Simulation summary

When SiTe [Cmc21] is calculated with r2SCAN+D4, the crystal density is 4.46 g/cc and the energy relative to competing phases is 63 meV atom⁻¹.
When Ag16Hg8MoSi7O32 [P2] is calculated with DFT (r2SCAN), the crystal density is 7.35 g/cc, the energy relative to competing phases is 87 meV atom⁻¹, the E_coh per atom is 3.99 eV/atom and the density of states at the Fermi level is 0.06 per eV per atom.
When Mn4 Ru1 Si3 [P-31m] is calculated with DFT (r2SCAN), the crystal density is 6.34 g/cc, the energy relative to competing phases is 24 meV atom⁻¹, the E_coh per atom is 4.57 eV/atom and the density of states at the Fermi level is 0.34 per eV per atom.
We ran DFT (r2SCAN) on As1 In1 O3 [R3m] and found that its crystal density is 5.07 g/cc, its energy relative to competing phases is 39 meV atom⁻¹ and its E_coh per atom is 4.28 eV/atom.
We ran DFT (r2SCAN) on In3 Ni2 Sr3 [Cmcm] (no spin) and found that its crystal density is 5.59 g/cc, its E_coh per atom is 3.06 eV/atom and its density of states at the Fermi level is 0.532 per eV per atom.
When LuMgCuAs2 [P3m1] is calculated with r2SCAN+rVV10, the crystal density is 6.97 g/cc, the energy relative to competing phases is 31 meV atom⁻¹ and the E_coh per atom is 4.25 eV/atom.
Measurements on Tb2Ti2O7 (Fd-3m) find a density of 6700 kg/m³. We ran HSEsol on pyrochlore terbium titanate and found that its crystal density is 6.93 g/cc and its energy relative to competing phases is 13 meV atom⁻¹.
When B1 Ba1 S3 [P1] is calculated with r2SCAN+rVV10, the crystal density is 3.24 g/cc, the energy relative to competing phases is 55 meV atom⁻¹ and the E_coh per atom is 4.84 eV/atom.
We ran r2SCAN+rVV10 on La2 N1 Sb1 [Cmce] and found that its crystal density is 6.41 g/cc, its energy relative to competing phases is -42 meV atom⁻¹ and its E_coh per atom is 5.62 eV/atom.
When Co6 Ge1 O42 Si11 Sr12 [P1] is calculated with r2SCAN+U, the crystal density is 4.06 g/cc and the energy relative to competing phases is 0 meV atom⁻¹.
We ran DFT (r2SCAN) on As1 K1 Mg1 O4 [P21] and found that its crystal density is 3.07 g/cc, its energy relative to competing phases is 23 meV atom⁻¹ and its E_coh per atom is 4.53 eV/atom.
We ran DFT (r2SCAN) on F7 Hf1 Sm1 [P21] and found that its crystal density is 5.31 g/cc and its energy relative to competing phases is 21 meV atom⁻¹.
We ran DFT (r2SCAN) on Pd5 Si1 Sn1 [P4/mmm] and found that its crystal density is 10.27 g/cc, its energy relative to competing phases is -21 meV atom⁻¹, its E_coh per atom is 4.66 eV/atom and its density of states at the Fermi level is 0.15 per eV per atom.
We ran DFT (r2SCAN) on ζ-Ti4N3 and found that its crystal density is 5.19 g/cc, its energy relative to competing phases is 21 meV atom⁻¹, its E_coh per atom is 6.48 eV/atom and its density of states at the Fermi level is 0.50 per eV per atom.
When K2 Mg1 S4 Sn1 [C2] (no spin) is calculated with r2SCAN+rVV10, the crystal density is 2.67 g/cc and the E_coh per atom is 3.67 eV/atom.
We ran DFT (r2SCAN) on Ag1 Al2 Cu1 Se4 [I-42m] and found that its crystal density is 4.89 g/cc, its energy relative to competing phases is 34 meV atom⁻¹ and its E_coh per atom is 3.72 eV/atom.
As measured, ScP (Fm-3m) has a density of 3.28 g/cm³ (X-ray) and a cohesive energy of 1062 kJ/mol (heats of formation). We ran DFT (r2SCAN) on rock-salt scandium phosphide [Fm-3m] and found that its crystal density is 3.35 g/cc, its energy relative to competing phases is -267 meV atom⁻¹, its E_coh per atom is 5.40 eV/atom and its density of states at the Fermi level is 0.10 per eV per atom.
When Cu1 F6 Pa1 [R-3] is calculated with r2SCAN+rVV10, the crystal density is 5.82 g/cc, the energy relative to competing phases is 95 meV atom⁻¹ and the E_coh per atom is 5.32 eV/atom.
We ran DFT (r2SCAN) on CaFe2O4-type BaLa2O4 and found that its crystal density is 6.34 g/cc, its energy relative to competing phases is -13 meV atom⁻¹ and its E_coh per atom is 6.47 eV/atom.
We ran DFT (r2SCAN) on In1 N2 Sc3 [P63/mmc] and found that its crystal density is 5.07 g/cc, its energy relative to competing phases is 5 meV atom⁻¹, its E_coh per atom is 5.64 eV/atom and its density of states at the Fermi level is 0.34 per eV per atom.
When Ni16 O48 Si1 Sn15 [R3] is calculated with r2SCAN+U, the crystal density is 6.63 g/cc and the energy relative to competing phases is 65 meV atom⁻¹.
We ran DFT (r2SCAN) on Nb1 O4 Rh1 [I41md] and found that its crystal density is 6.41 g/cc, its energy relative to competing phases is 12 meV atom⁻¹ and its E_coh per atom is 5.94 eV/atom.
When NaPb31Se32 [Pm-3m] is calculated with r2SCAN+rVV10, the crystal density is 8.11 g/cc, the energy relative to competing phases is 1 meV atom⁻¹, the E_coh per atom is 3.55 eV/atom and the density of states at the Fermi level is 0.14 per eV per atom.
Measurements on Er3 Ga1 S6 (orthorhombic, Cmc21) find a density of 5.83 g/cm³ (X-ray density). We ran DFT (r2SCAN) on Er3 Ga1 S6 [Pnnm] and found that its crystal density is 6.39 g/cc and its energy relative to competing phases is 45 meV atom⁻¹.